{"formula": "β-Si3N4(0001) with mixed NH2 (6.0 per nm²) and NH (6.0 per nm²) termination", "case": "reaction N-Ta(NtBu)(NEt2)2* + NH3 → N-Ta(NtBu)(NH2)(NEt2)* + HNEt2 (co-reactant's ligand exchange; following N-H* + Ta(NtBu)(NEt2)3 → N-Ta(NtBu)(NEt2)2* + HNEt2; the grafted Ta is bonded to one NH of the surface), 1.50 nm² cell", "xc": "HSE06-D3(BJ)//r²SCAN+rVV10", "remark": "not checked against measurements", "E_ads before reaction (negative = bound) [eV]": -0.51, "net reaction energy including product desorption, from separated reactants to separated products [eV]": 0.18, "reaction energy at the most stable site found, from separated reactants to separated products [eV]": 0.13, "energy change from separated reactants to products still adsorbed on the surface [eV]": 0.19, "product desorption energy [eV]": -0.01}